Relaxed structures from a DFT study of a Ga vacancy near the interface of Al2O3 on Ga-terminated GaAs(001)

They can include metastable forms and reference structures, such as a clean host or a free molecule. Learned potentials proposed many of the starting structures, and made any amorphous part.

A periodic cell (Al56As48Ga55H2O95, net moment 1 μB), relaxed in r2SCAN:
256
Lattice="11.3358 0 0 0 11.3358 0 -0.0466 0.1965 31.2178" pbc="T T T"
Ga 8.671 8.698 0.148
Ga 2.57 8.823 0.221
Ga 8.169 2.737 0.252
O 1.737 4.091 0.262
Ga 5.802 5.493 0.323
Ga 0.132 11.255 0.312
Ga 5.272 0.462 0.49
Ga 2.862 2.899 0.991
As 9.818 4.285 1.385
As 1.263 7.149 1.473
As 7.071 7.258 1.487
As 4.101 10.045 1.707
As 9.897 10.051 1.74
As 1.337 1.324 1.924
As 6.97 1.453 1.875
As 4.375 4.433 1.96
Ga 8.46 5.727 2.925
Ga 11.216 2.953 3.002
Ga 2.694 5.831 3.039
Ga 5.609 8.589 3.007
Ga 11.294 8.522 3.057
Ga 8.447 0.03 3.201
Ga 5.702 2.952 3.338
Ga 2.78 11.331 3.308
As 9.842 1.543 4.522
As 1.328 4.335 4.459
As 9.85 7.109 4.458
As 4.164 7.207 4.473
As 6.998 9.941 4.539
As 4.203 1.491 4.624
As 7.134 4.416 4.585
As 1.316 9.905 4.601
Ga 11.243 0.074 5.94
Ga 11.267 5.728 5.922
Ga 5.586 5.78 5.918
Ga 8.439 8.517 5.928
Ga 5.62 0.053 5.999
Ga 2.732 2.927 5.955
Ga 8.468 2.928 5.997
Ga 2.783 8.549 5.991
As 1.332 1.475 7.369
As 7.032 1.496 7.389
As 4.182 4.343 7.351
As 9.881 4.326 7.397
As 1.352 7.128 7.376
As 7.003 7.152 7.381
As 4.188 9.975 7.397
As 9.83 9.974 7.355
Ga 5.579 2.902 8.796
Ga 11.257 2.877 8.814
Ga 2.776 5.733 8.81
Ga 8.425 5.722 8.799
Ga 5.607 8.575 8.827
Ga 11.277 8.574 8.788
Ga 2.752 11.384 8.802
Ga 8.426 11.39 8.81
As 9.851 1.444 10.236
As 4.172 1.451 10.204
As 1.36 4.29 10.189
As 7.007 4.305 10.221
As 4.168 7.181 10.24
As 9.846 7.159 10.187
As 1.347 9.977 10.249
As 6.997 10.002 10.248
Ga 2.719 2.824 11.616
Ga 11.279 5.724 11.586
Ga 5.604 5.762 11.636
Ga 8.467 8.594 11.634
Ga 8.39 2.833 11.655
Ga 2.765 8.58 11.731
Ga 5.551 11.388 11.711
Ga 11.271 11.386 11.711
As 4.144 4.273 12.92
As 9.891 4.263 12.947
As 7.024 7.225 13.024
As 6.994 1.418 13.122
As 1.311 1.502 13.133
As 1.308 7.117 13.068
As 9.86 9.962 13.117
As 4.098 10.05 13.219
Ga 8.516 5.73 14.277
Ga 5.5 2.914 14.412
Ga 2.695 5.563 14.389
Ga 5.65 8.648 14.548
Ga 11.137 2.867 14.573
Ga 11.278 8.544 14.578
Ga 8.507 11.393 14.626
Ga 2.679 0.205 14.75
As 7.059 4.352 15.573
As 4.274 6.919 15.61
As 1.312 4.28 15.946
As 9.836 7.02 15.855
As 10.017 1.306 16.049
As 4.122 1.708 16.034
As 7.104 9.935 16.107
As 1.433 9.794 16.156
Ga 8.314 2.771 16.86
Ga 5.766 5.695 17.083
Ga 5.786 0.373 17.229
Ga 3.033 8.097 17.223
Ga 0.196 5.994 17.352
Ga 8.25 7.99 17.434
O 0.296 9.986 17.553
Ga 2.401 2.794 17.655
O 6.958 1.77 17.869
O 6.624 7.142 17.95
O 1.335 7.443 17.908
H 5.017 4.713 18.033
O 1.534 1.364 18.302
O 8.681 3.7 18.414
O 4.261 8.406 18.596
O 4.688 11.193 18.669
O 9.396 7.881 18.836
O 11.26 5.084 18.929
Al 0.775 8.854 18.865
O 2.84 4.018 19.011
O 2.079 10.02 19.443
Al 7.515 2.455 19.468
Al 1.225 0.272 19.577
Al 10.007 3.887 19.645
Al 5.819 7.629 19.552
Al 3.867 9.744 19.738
Al 5.176 0.76 20.07
O 6.377 3.806 20.081
Al 4.388 4.086 20.092
Al 1.386 4.773 20.117
O 4.901 6.08 20.205
O 6.888 0.749 20.274
O 9.102 2.344 20.294
O 1.866 6.615 20.326
O 0.33 3.175 20.355
O 7.321 6.929 20.435
O 6.085 9.308 20.424
Al 8.896 7.695 20.497
O 0.058 8.59 20.487
O 10.881 11.3 20.453
O 4.34 2.23 20.657
O 9.047 4.932 20.844
Al 7.239 5.218 20.811
O 8.784 9.385 21.048
O 1.83 0.947 21.143
Al 3.457 6.695 21.054
O 3.823 8.454 21.112
Al 7.363 10.502 21.15
O 4.234 11.009 21.158
Al 9.776 1.13 21.251
O 3.1 4.68 21.305
Al 0.534 7.072 21.416
Al 10.478 9.822 21.415
Al 0.91 2.322 21.734
O 0.325 5.271 21.677
Al 3.417 1.207 21.831
O 9.942 7.157 22
O 8.591 0.272 22.149
Al 5.025 9.309 22.182
Al 9.996 5.261 22.373
O 6.762 5.221 22.53
O 10.778 1.794 22.584
O 6.491 10.354 22.8
O 2.17 2.824 22.877
O 3.541 6.593 22.926
O 1.039 7.694 23.019
O 6.027 7.899 23.011
Al 2.969 4.55 23.064
O 6.692 2.13 23.245
O 10.829 9.823 23.159
O 9.042 3.85 23.283
Al 5.395 6.214 23.327
O 4.019 0.882 23.456
Al 7.254 3.81 23.498
O 4.621 4.411 23.637
O 3.736 9.443 23.565
Al 7.685 0.362 23.693
Al 10.641 7.62 23.795
Al 2.636 7.973 23.789
Al 9.861 2.447 23.961
O 10.614 5.834 24.014
Al 7.136 8.89 24.043
O 1.527 0.735 24.301
Al 5.366 1.645 24.276
Al 0.392 10.719 24.392
Al 3.096 10.925 24.442
O 8.274 10.203 24.508
Al 1.561 2.612 24.64
O 2.007 4.508 24.592
O 8.784 7.825 24.649
O 8.775 1.401 24.809
O 11.166 3.093 24.933
O 1.765 9.709 24.959
O 6.835 4.229 25.146
O 5.322 6.311 25.082
O 6.446 0.506 25.191
Al 5.023 4.482 25.412
Al 10.894 4.816 25.381
O 4.706 2.669 25.525
O 2.33 7.227 25.478
O 11.018 8.212 25.521
Al 9.484 9.405 25.48
O 6.135 8.982 25.604
O 10.631 10.794 25.776
O 3.999 11.414 25.934
Al 2.252 5.512 26.041
Al 1.329 8.514 26.203
O 9.409 5.143 26.319
Al 5.876 7.364 26.337
Al 7.81 1.166 26.39
O 2.052 2.345 26.394
Al 5.662 10.544 26.355
Al 8.979 7.111 26.476
Al 3.723 1.75 26.605
Al 7.624 4.586 26.699
O 3.765 4.896 26.651
O 0.624 5.26 26.747
O 7.359 6.525 26.812
O 7.941 2.795 27.023
O 8.883 8.931 27.072
Al 10.56 11.104 27.509
O 6.69 0.177 27.603
O 4.632 7.254 27.585
O 2.095 9.053 27.727
O 9.092 0.692 27.774
Al 0.88 2.316 27.781
O 6.066 4.545 27.785
O 4.843 9.854 27.836
O 0.714 0.57 28.005
O 10.691 3.175 27.983
O 9.968 6.94 27.972
Al 10.428 5.195 28.078
O 4.365 1.697 28.224
Al 4.523 5.556 28.26
Al 9.03 2.667 28.413
Al 3.749 8.56 28.37
O 11.017 9.716 28.48
O 8.644 4.527 28.739
Al 9.666 8.566 28.743
Al 4.849 11.329 28.761
Al 1.432 10.371 28.903
O 1.869 2.844 29.139
O 3.055 5.384 29.131
Al 7.707 11.464 29.199
Al 6.968 4.869 29.279
O 3.035 11.301 29.286
Al 3.151 1.726 29.538
O 0.113 5.357 29.579
O 5.703 6.044 29.731
O 8.436 9.847 29.699
Al 1.727 4.584 29.803
O 8.302 1.851 29.861
O 3.501 8.487 30.048
O 6.022 11.455 30.081
H 10.774 0.968 30.404
O 9.791 7.731 30.454
O 1.173 10.149 30.691
O 6.909 4.216 30.911
O 3.945 1.967 31.068
Ga 10.859 6.264 31.132

A periodic cell (Al56As48Ga55H2O95, net moment 1 μB), relaxed in r2SCAN:
256
Lattice="11.3358 0 0 0 11.3358 0 -0.0466 0.1965 31.2178" pbc="T T T"
Ga 8.676 8.688 0.174
Ga 8.179 2.724 0.253
O 1.743 4.069 0.279
Ga 5.814 5.476 0.323
Ga 2.57 8.807 0.251
Ga 0.139 11.247 0.33
Ga 5.285 0.454 0.494
Ga 2.882 2.885 1.001
As 9.828 4.269 1.39
As 1.269 7.129 1.48
As 7.079 7.244 1.485
As 4.119 10.036 1.706
As 9.913 10.04 1.753
As 1.359 1.311 1.93
As 6.986 1.443 1.873
As 4.392 4.425 1.962
Ga 8.477 5.721 2.923
Ga 11.242 2.949 2.997
Ga 2.715 5.828 3.041
Ga 5.63 8.589 3.004
Ga 11.318 8.512 3.064
Ga 8.47 0.03 3.203
Ga 5.727 2.949 3.336
Ga 2.81 11.323 3.309
As 9.87 1.546 4.512
As 1.354 4.331 4.452
As 9.872 7.102 4.453
As 4.186 7.212 4.462
As 7.022 9.941 4.533
As 4.232 1.488 4.618
As 7.157 4.417 4.579
As 1.353 9.896 4.597
Ga 11.287 0.08 5.912
Ga 2.765 2.929 5.94
Ga 11.297 5.728 5.912
Ga 5.612 5.795 5.897
Ga 8.473 8.523 5.912
Ga 5.657 0.061 5.992
Ga 8.505 2.938 5.983
Ga 2.823 8.552 5.995
As 1.368 1.48 7.349
As 4.214 4.358 7.32
As 9.882 9.982 7.32
As 7.077 1.507 7.373
As 9.917 4.33 7.39
As 1.386 7.124 7.366
As 7.034 7.162 7.358
As 4.233 9.989 7.395
Ga 5.63 2.944 8.748
Ga 2.796 0.071 8.781
Ga 8.504 0.073 8.764
Ga 11.297 2.875 8.794
Ga 2.802 5.72 8.793
Ga 8.457 5.74 8.765
Ga -0.012 8.592 8.756
Ga 5.667 8.595 8.812
As 9.875 7.181 10.146
As 4.22 1.522 10.152
As 9.901 1.452 10.236
As 1.384 4.271 10.188
As 7.063 4.319 10.202
As 4.212 7.179 10.184
As 1.384 10.001 10.219
As 7.113 10.024 10.205
Ga 11.271 5.721 11.518
Ga 5.683 0.153 11.552
Ga 2.762 2.829 11.626
Ga 8.455 2.859 11.637
Ga 5.648 5.784 11.578
Ga 2.81 8.581 11.644
Ga 8.564 8.628 11.631
Ga -0.005 11.405 11.704
As 4.183 4.332 12.896
As 1.312 7.099 12.95
As 4.277 10.105 12.94
As 9.909 4.296 12.98
As 7.079 7.244 12.963
As 7.041 1.485 13.114
As 1.437 1.41 13.173
As 10.009 9.938 13.173
Ga 2.77 5.703 14.309
Ga 8.454 5.74 14.291
Ga 5.487 2.964 14.393
Ga 5.706 8.744 14.353
Ga 0.059 2.988 14.486
Ga 8.508 11.325 14.53
Ga 0.155 8.479 14.627
Ga 2.922 11.277 14.626
As 3.939 7.501 15.465
As 6.766 4.639 15.622
As 9.781 1.673 15.753
As 4.115 1.656 15.948
As 9.825 7.012 15.862
As 1.489 4.346 15.959
As 2.146 9.275 16.029
As 7.095 9.987 16.049
Ga 8.11 3.061 16.821
Ga 5.34 6.201 17.029
Ga 5.838 0.482 17.154
Ga 0.12 5.855 17.314
Ga 8.156 8.051 17.338
Ga 2.404 2.667 17.665
O 7.002 1.836 17.807
H 4.537 5.257 17.948
O 6.588 7.263 17.963
O 0.753 7.494 18.111
O 0.034 10.23 18.305
O 1.489 1.32 18.369
O 8.659 3.742 18.42
Ga 2.398 8.299 18.642
O 4.288 8.367 18.6
O 4.762 11.437 18.635
Al 10.916 8.681 18.784
O 11.302 4.84 18.855
O 9.282 7.968 18.887
O 2.813 3.895 19.082
Al 1.087 11.247 19.335
Al 7.552 2.482 19.434
O 2.442 9.97 19.482
Al 5.864 7.886 19.577
Al 4.28 9.925 19.621
Al 9.938 3.911 19.682
O 6.285 9.608 19.911
O 6.337 3.712 20.01
Al 5.246 0.935 20.092
Al 1.317 4.541 20.145
Al 4.303 4 20.201
O 6.947 0.89 20.266
O 9.109 2.392 20.319
O 2.199 7.095 20.259
O 4.978 5.71 20.442
O 7.188 7.005 20.47
O 0.265 3.148 20.592
O 11.204 8.573 20.584
Al 8.793 7.672 20.65
O 10.829 11.309 20.651
O 4.287 2.252 20.811
O 8.946 5.038 20.788
Al 6.956 5.256 20.765
O 4.527 8.286 21.032
O 1.836 0.739 21.141
Al 3.661 6.67 21.133
O 8.703 9.387 21.088
Al 7.349 10.582 21.058
O 4.414 11.019 21.12
Al 9.735 1.168 21.306
O 2.842 4.752 21.343
Al 0.767 7.234 21.308
O 0.258 5.555 21.373
Al 10.353 9.86 21.544
Al 3.405 1.018 21.803
Al 0.893 2.051 21.768
O 8.56 0.265 22.164
O 9.671 7.179 22.186
Al 9.956 5.356 22.289
Al 5.097 9.243 22.419
O 6.713 5.187 22.546
O 10.749 1.697 22.691
O 6.48 10.356 22.709
O 2.081 2.735 22.918
O 3.611 6.696 22.947
O 1.07 7.7 22.989
Al 2.869 4.396 23.082
O 6.652 2.107 23.24
O 6.111 7.859 23.156
O 9.038 3.833 23.25
O 10.754 9.698 23.276
Al 5.387 6.173 23.387
O 3.977 0.798 23.46
Al 7.255 3.777 23.477
O 4.526 4.409 23.639
O 3.699 9.41 23.553
Al 7.655 0.271 23.694
Al 10.645 7.59 23.764
O 10.704 5.78 23.942
Al 2.614 7.944 23.857
Al 9.813 2.427 23.991
Al 7.245 8.712 24.206
Al 5.339 1.581 24.252
O 1.489 0.661 24.353
Al 0.363 10.647 24.441
O 8.271 10.122 24.527
Al 3.054 10.895 24.473
O 1.936 4.459 24.609
Al 1.483 2.542 24.67
O 8.73 1.343 24.81
O 8.75 7.737 24.771
O 11.108 3.048 24.994
O 1.761 9.628 24.97
O 6.81 4.186 25.133
O 5.304 6.25 25.138
O 6.41 0.428 25.171
Al 4.993 4.419 25.416
Al 10.883 4.797 25.358
O 4.676 2.608 25.5
O 2.312 7.167 25.508
O 11.016 8.148 25.529
Al 9.501 9.342 25.526
O 6.139 8.915 25.675
O 10.622 10.738 25.828
O 3.971 11.359 25.955
Al 2.224 5.448 26.064
Al 1.307 8.451 26.243
O 9.389 5.129 26.292
Al 7.786 1.118 26.386
O 2.025 2.297 26.408
Al 5.851 7.299 26.4
Al 5.646 10.494 26.378
Al 8.954 7.052 26.538
Al 3.702 1.708 26.607
Al 7.604 4.536 26.696
O 3.733 4.818 26.658
O 0.592 5.226 26.758
O 7.333 6.471 26.885
O 7.927 2.749 27.009
O 8.885 8.889 27.118
O 4.584 7.199 27.609
Al 10.54 11.062 27.556
O 6.679 11.473 27.595
O 2.082 9.013 27.749
O 9.074 0.657 27.789
Al 0.86 2.275 27.802
O 6.031 4.482 27.784
O 4.827 9.81 27.861
O 0.698 0.531 28.033
O 10.674 3.139 27.999
O 9.962 6.891 28.009
Al 10.425 5.147 28.084
O 4.349 1.659 28.222
Al 4.49 5.494 28.269
Al 9.01 2.629 28.408
Al 3.731 8.517 28.399
O 11.015 9.673 28.515
O 8.618 4.488 28.706
Al 9.665 8.525 28.78
Al 4.826 11.291 28.778
Al 1.424 10.337 28.931
O 3.012 5.352 29.12
O 1.853 2.808 29.154
Al 7.697 11.435 29.207
Al 6.948 4.834 29.266
O 3.025 11.273 29.305
Al 3.144 1.7 29.549
O 0.093 5.31 29.596
O 5.673 5.994 29.725
O 8.432 9.826 29.72
Al 1.704 4.546 29.821
O 8.288 1.828 29.863
O 3.492 8.46 30.074
O 6.017 11.432 30.079
H 10.78 0.955 30.418
O 9.792 7.708 30.48
O 1.172 10.129 30.715
O 6.928 4.209 30.909
O 3.959 1.957 31.064
Ga 10.859 6.238 31.148

A periodic cell (Al56As48Ga55H2O95, charge -1), relaxed in r2SCAN:
256
Lattice="11.3358 0 0 0 11.3358 0 -0.0466 0.1965 31.2178" pbc="T T T"
Ga 8.67 8.69 0.163
Ga 2.595 8.82 0.248
Ga 8.173 2.74 0.285
O 1.753 4.098 0.251
Ga 5.796 5.5 0.34
Ga 0.139 11.248 0.319
Ga 5.276 0.472 0.517
Ga 2.86 2.905 1.003
As 9.813 4.297 1.398
As 1.261 7.16 1.485
As 7.057 7.268 1.494
As 4.096 10.063 1.728
As 9.886 10.062 1.739
As 1.323 1.337 1.923
As 6.962 1.466 1.898
As 4.362 4.446 1.97
Ga 8.443 5.74 2.937
Ga 11.201 2.96 3.015
Ga 5.595 8.601 3.022
Ga 2.679 5.84 3.056
Ga 11.279 8.535 3.064
Ga 8.435 0.037 3.213
Ga 2.759 11.346 3.318
Ga 5.682 2.966 3.354
As 9.817 1.56 4.525
As 1.303 4.349 4.462
As 9.826 7.128 4.456
As 4.139 7.226 4.476
As 6.976 9.959 4.542
As 4.173 1.511 4.627
As 7.108 4.438 4.589
As 1.29 9.923 4.602
Ga 11.214 0.091 5.944
Ga 11.234 5.743 5.922
Ga 5.553 5.799 5.925
Ga 8.411 8.536 5.929
Ga 5.585 0.071 6
Ga 2.697 2.942 5.961
Ga 8.435 2.946 6
Ga 2.748 8.564 5.996
As 4.136 4.366 7.344
As 9.797 9.994 7.348
As 1.289 1.498 7.368
As 6.988 1.52 7.38
As 9.84 4.352 7.391
As 1.307 7.147 7.371
As 6.964 7.183 7.372
As 4.145 9.999 7.39
Ga 2.701 0.065 8.796
Ga 8.385 0.077 8.791
Ga 5.527 2.926 8.784
Ga 11.206 2.902 8.809
Ga 2.717 5.746 8.806
Ga 8.382 5.758 8.786
Ga 5.559 8.6 8.819
Ga 11.232 8.591 8.789
As 4.109 1.484 10.185
As 9.787 1.475 10.218
As 1.29 4.316 10.189
As 6.951 4.348 10.187
As 4.111 7.201 10.213
As 9.793 7.185 10.189
As 1.293 9.999 10.241
As 6.96 10.03 10.221
Ga 2.633 2.836 11.601
Ga 8.331 2.895 11.613
Ga 5.536 5.785 11.604
Ga 11.211 5.75 11.597
Ga 8.406 8.627 11.625
Ga 5.515 0.093 11.652
Ga 11.197 0.074 11.683
Ga 2.709 8.588 11.71
As 4.064 4.301 12.882
As 9.809 4.286 12.963
As 6.961 7.23 13
As 1.237 1.499 13.112
As 6.898 1.525 13.067
As 1.243 7.141 13.068
As 9.788 9.996 13.103
As 4.102 10.067 13.128
Ga 8.373 5.709 14.28
Ga 5.386 2.978 14.403
Ga 2.657 5.593 14.362
Ga 8.438 0.209 14.489
Ga 5.543 8.603 14.498
Ga 11.049 2.855 14.559
Ga 11.285 8.653 14.574
Ga 2.583 11.399 14.622
As 6.873 4.434 15.653
As 4.125 7.001 15.654
As 9.785 7.008 15.779
As 3.916 1.718 15.929
As 1.256 4.27 15.921
As 6.885 10.234 15.92
As 9.868 1.356 16.067
As 1.214 10.041 16.112
Ga 8.132 2.807 16.845
Ga 2.699 8.325 17.024
Ga 5.524 0.482 17.175
Ga 0.088 5.938 17.241
Ga 5.658 5.909 17.161
O 7.946 9.717 17.253
Ga 8.477 7.994 17.502
Ga 2.27 2.726 17.591
O 1.088 7.459 17.841
O 6.745 1.808 17.904
O 6.728 7.292 17.985
H 4.94 5.008 18.248
O 1.385 1.325 18.292
O 8.53 3.702 18.431
O 3.875 8.441 18.426
O 4.527 11.115 18.635
O 11.134 5.075 18.887
O 9.854 8.1 18.879
Al 0.374 8.58 18.983
O 2.741 3.858 19.083
O 1.663 9.94 19.338
Al 7.409 2.431 19.471
Al 1.083 0.279 19.591
Al 9.887 3.841 19.62
Al 3.503 9.636 19.622
Al 6.216 7.715 19.676
Al 5.153 0.536 20.047
Al 1.247 4.724 19.982
Al 4.364 3.759 20.064
O 6.286 3.79 20.124
O 9.024 2.272 20.235
O 6.853 0.669 20.294
O 0.239 3.118 20.287
O 7.725 6.952 20.332
O 5.305 6.384 20.43
O 1.909 6.476 20.352
O 6.179 9.305 20.5
O 10.813 11.283 20.475
O 4.333 2.036 20.617
Al 9.255 7.735 20.577
O 0.048 8.483 20.75
Al 7.169 5.298 20.79
O 9.019 4.817 20.896
Al 3.605 6.637 20.962
O 3.7 8.447 21.041
O 1.778 0.924 21.13
O 4.119 10.879 21.136
O 8.87 9.368 21.159
Al 7.424 10.493 21.201
Al 9.75 1.154 21.256
O 3.503 4.71 21.28
Al 0.649 6.94 21.564
Al 10.538 9.874 21.562
Al 0.902 2.357 21.693
O 0.377 5.137 21.692
Al 3.378 1.113 21.822
O 10.018 7.016 22.121
Al 4.941 9.325 22.072
O 8.604 0.278 22.185
Al 10.003 5.156 22.397
O 6.845 5.272 22.549
O 10.78 1.831 22.564
O 2.227 2.838 22.782
O 6.451 10.396 22.815
O 3.583 6.555 22.901
Al 3.108 4.533 23.007
O 5.992 7.932 22.971
O 1.083 7.613 23.141
O 10.936 9.939 23.24
O 6.733 2.122 23.276
O 9.053 3.807 23.348
Al 5.443 6.22 23.289
O 4.061 0.845 23.43
Al 7.26 3.822 23.504
O 3.72 9.415 23.546
O 4.736 4.382 23.639
Al 7.72 0.357 23.732
Al 2.716 7.897 23.8
Al 10.697 7.444 23.936
Al 9.896 2.411 23.993
Al 6.984 9.003 23.99
O 10.719 5.676 24.055
O 1.6 0.764 24.294
Al 5.395 1.618 24.277
O 8.294 10.116 24.459
Al 0.468 10.756 24.498
Al 3.146 10.909 24.459
Al 1.642 2.623 24.616
O 2.145 4.461 24.562
O 8.962 7.72 24.722
O 8.825 1.35 24.849
O 11.228 3.029 24.955
O 5.357 6.323 25.055
O 1.838 9.779 25.091
O 6.494 0.487 25.211
O 6.877 4.228 25.171
Al 5.073 4.479 25.408
O 4.743 2.655 25.521
Al 10.912 4.72 25.463
O 2.422 7.213 25.505
Al 9.537 9.359 25.458
O 11.138 8.2 25.574
O 6.118 8.993 25.606
O 10.633 10.787 25.811
O 4.059 11.423 25.936
Al 2.309 5.478 26.025
Al 1.425 8.504 26.242
Al 5.901 7.356 26.33
Al 7.846 1.155 26.427
O 2.096 2.343 26.396
O 9.44 5.104 26.38
Al 5.688 10.552 26.398
Al 9.004 7.101 26.508
Al 3.763 1.754 26.617
Al 7.648 4.571 26.726
O 3.829 4.889 26.654
O 0.695 5.204 26.751
O 7.38 6.517 26.82
O 7.973 2.785 27.051
O 8.921 8.928 27.075
Al 10.574 11.086 27.54
O 4.676 7.253 27.596
O 6.726 11.508 27.624
O 9.121 0.693 27.815
Al 0.908 2.308 27.772
O 6.106 4.531 27.815
O 2.139 9.022 27.795
O 4.866 9.855 27.867
O 0.741 0.559 28.004
O 10.713 3.162 27.998
O 9.982 6.926 28
Al 10.421 5.179 28.128
O 4.388 1.686 28.242
Al 4.561 5.553 28.269
Al 9.057 2.646 28.449
Al 3.796 8.541 28.419
O 11.04 9.71 28.517
O 8.673 4.509 28.793
Al 9.684 8.561 28.762
Al 4.848 11.32 28.805
Al 1.451 10.362 28.928
O 1.891 2.85 29.131
O 3.077 5.394 29.118
Al 7.72 11.46 29.233
Al 6.99 4.859 29.315
O 3.046 11.305 29.311
Al 3.163 1.733 29.551
O 0.133 5.36 29.593
O 5.723 6.041 29.742
O 8.444 9.838 29.707
Al 1.75 4.593 29.795
O 8.311 1.843 29.893
O 3.573 8.486 30.101
O 6.034 11.452 30.107
H 10.8 0.942 30.383
O 9.797 7.725 30.469
O 1.197 10.141 30.71
O 6.904 4.21 30.94
O 3.954 1.977 31.079
Ga 10.874 6.263 31.155
